crystal & space group & method & atomic volume [Å³/atom] \\
\hline
Ba2AuCuAs2 & Amm2 & DFT (PBEsol) & 25.5 \\